Simulation summary

Crystal, Symmetry, Method, B_0 [GPa]
rhombohedral Sc2SiGeSe6, R3, HSE06+D3(BJ), 38